First-principles data

[HSE06 hybrid DFT] Y5S6 (yttrium sulfide) (space group C2/m), (010) facet, 17.3 Å film: WF = 2.72 eV
[HSE06 hybrid DFT] Mg-La-Pt-Pd compound Mg4La2PtPd (space group Amm2), (010) facet, 10.7 Å film: WF = 3.19 eV
[vdW-DF] CaRuAsF (space group P4/nmm), (100) facet, 8.1 Å film: WF = 3.48 eV
[r2SCAN meta-GGA] Y2HfP3 (space group I4/mmm), (100) surface, 11.6 Å film: WF = 3.43 eV
[DFT (PBEsol)] CoNi3 (space group R-3m), (11-20) surface, 4.9 Å film: WF = 4.56 eV
[SCAN+rVV10] HfTiB4 (hafnium titanium boride) (space group I-4m2), (100) facet, 9.5 Å film: WF = 4.71 eV
[r2SCAN meta-GGA] Pd-Cu-Sn compound PdCu2Sn4 (space group R-3m), (10-11) facet, 11.0 Å film: WF = 4.39 eV
[vdW-DF-C09] Ca2AgN (calcium silver nitride) (space group Cmcm), (001) facet, 4.9 Å film (remark: doubtful): WF = 2.23 eV
[EV93] Ru-Ni compound Ru3Ni (space group P-6m2), (11-20) facet, 6.7 Å film: WF = 3.86 eV
[DFT (PBEsol)] Ir-Rh compound Ir5Rh (space group Amm2), (110) facet, 6.9 Å film: WF = 5.27 eV
[r2SCAN+SOC] La-Ti-Ga compound LaTi2Ga4 (space group I4/mmm), (100) facet, 3.4 Å film: WF = 4.49 eV
[HSE06 hybrid DFT] Rh-Pt compound Rh3Pt (space group P6_3/mmc), (0001) facet, 8.8 Å film: WF = 5.47 eV
[DFT (PBEsol)] V-Mo-Au compound V2MoAu, (100)-oriented film, about 9 Å thick (on the ordered crystal's own axes) (remark: doubtful: the cells may be in different spin or electronic states, so their differences needn't come from the stated change): WF = 4.12 eV
[r2SCAN meta-GGA] Sc2Ni6Si (space group P-3m1), (0001) surface, 15.9 Å film: WF = 4.59 eV
[HSE06 hybrid DFT] La2Ni3Si2 (space group C2/m), (001) surface, 17.8 Å film: WF = 3.58 eV
[HSE06 hybrid DFT] Fe-Pd compound Fe3Pd5 (space group P4/mmm), (110) facet, 9.6 Å film: WF = 4.49 eV